Calculated properties

## YCoC in P4<sub>2</sub>/mmc, no. 131
DFT (r2SCAN) results
volumetric mass density: 5.79 g/cm3
formation energy ΔE<sub>cp</sub> relative to the most competing phases: -42 meV/atom
crystal binding energy relative to isolated atoms: 5.86 eV atom⁻¹
D(E<sub>F</sub>): 0.33 per eV per atom

## AlSb in F-43m
the study of doping limits (r2SCAN+rVV10, against HSE06's band edges) results
n-type doping limit below the conduction band minimum: 0.00 eV

## Ni6V2Mo2O17 in R32
r2SCAN+U+rVV10 results
net spin moment: 0.00 Bohr magnetons per atom

## Ca<sub>3</sub>MgCdSb<sub>2</sub>Te<sub>2</sub> in R3m, no. 160
r2SCAN+rVV10 results
bulk elastic modulus: 43 GPa

## orthorhombic manganese phosphide in Pnma, no. 62, (111) face
DFT (r2SCAN) results
surface energy per unit area: 1.51 J/m²

## Mg<sub>12</sub>As<sub>3</sub>N<sub>5</sub> in Ia-3d, no. 230
r2SCAN+rVV10 results
bulk elastic modulus: 78 GPa

## Rb<sub>4</sub>KCuO<sub>3</sub> in Immm, no. 71
DFT (r2SCAN) results
volume per atom: 24.1 Å3/atom

## BiCdSbO<sub>6</sub> in P312, no. 149
DFT (r2SCAN) results
calculated E<sub>g</sub> (direct): 1.46 eV

## Na<sub>3</sub>Li<sub>4</sub>SrAg<sub>2</sub>Mg<sub>2</sub>Te<sub>8</sub> in C2/m, no. 12, neutral Na-site vacancy (VNa), Na-rich
DFT (r2SCAN) results
formation enthalpy: 2.83 eV

## Ta<sub>4</sub>Ru<sub>5</sub> in I4/mmm, no. 139
DFT (r2SCAN) results
remark: the magnetic order is undecided
net spin moment: 0.15 Bohr magnetons per atom

## AgCuZrTe<sub>3</sub> in C2/m, no. 12
r2SCAN+rVV10 results
volume per atom: 26.6 Å3/atom

## Li<sub>3</sub>Ca<sub>2</sub>PN<sub>4</sub> in P2<sub>1</sub>, no. 4, gap: HSE06, wavelength: 589, thickness: 500
r2SCAN with independent particles and HSE06's gap, at 589 nm results
refractive index n at 589 nm (below the direct band gap): 2.15
double refraction at 589 nm (if that is longer than the direct-gap wavelength): 0.084

## U<sub>3</sub>Hf<sub>5</sub>C<sub>8</sub> in C2/m, no. 12
DFT-PBEsol results
volumetric mass density: 13.39 g/cm3
formation energy ΔE<sub>cp</sub> relative to the most competing phases: 48 meV/atom
D(E<sub>F</sub>): 0.74 per eV per atom

## K<sub>3</sub>Mg<sub>3</sub>SbAs<sub>2</sub> in Cmme, no. 67
r2SCAN+rVV10 results
volumetric mass density: 3.03 g/cm3
formation energy ΔE<sub>cp</sub> relative to the most competing phases: 9 meV/atom
crystal binding energy relative to isolated atoms: 2.71 eV atom⁻¹

## NaSc4As2Te3 in P63/mmc
DFT (r2SCAN) results
heat of formation: -1.48 eV atom⁻¹

## CaTi2O5 in Pnma
hybrid DFT (HSE06) results
calculated E<sub>g</sub> (direct): 5.43 eV
volumetric mass density: 3.25 g/cm3

## BaSr2Ca2Si2N6 in C2/c
DFT (r2SCAN) results
high-frequency dielectric constant ε<sub>∞</sub> (r2SCAN): 5.03

## CaZr6C2 in P-3m1
DFT (r2SCAN) results
remark: the magnetic order is undecided
net spin moment: 0.00 Bohr magnetons per atom

## Na<sub>6</sub>Sn<sub>2</sub>(BO<sub>3</sub>)<sub>4</sub>(SO<sub>4</sub>) in Fd-3, no. 203
DFT (r2SCAN) results
shear modulus: 43 GPa
E: 108 GPa

## Sc4ZrN5 in Immm, (010) surface
r2SCAN+rVV10 results
surface energy per unit area: 1.68 J/m²

## BaLaTe<sub>2</sub> in R-3m, no. 166
r2SCAN+rVV10 results
volume per atom: 37.7 Å3/atom

## NaPt8 in P-3m1
DFT (r2SCAN) results
bulk elastic modulus: 229 GPa

## PbLu<sub>2</sub>S<sub>4</sub> in Fd-3m, no. 227
DFT (r2SCAN) results
heat of formation: -1.81 eV atom⁻¹

## Sc2S3 in P-1
DFT-PBEsol results
volumetric mass density: 3.00 g/cm3
formation energy ΔE<sub>cp</sub> relative to the most competing phases: 32 meV/atom
expt.: Sc2S3 (orthorhombic, Fddd): density 2.91 g/cm³ (298 K)